* C₆H₁₆B₂Cl₄N₂ (space group P-1, #2), (001) plane strained biaxially by +1.5%: r2SCAN+D3(BJ)-ATM calculated Eg 6.46 eV